DFT results

formula  case  method  remark  lowest segregation energy, referenced to a substitutional site in bulk Cu (negative values favour segregation) [eV]
solute F atom at the [001] symmetric tilt CSL boundary Σ17(410) in fcc Cu  Γ = 1/0.79 atoms/nm²  RPBE  the same calculation in r2SCAN missed its lab check  -1.00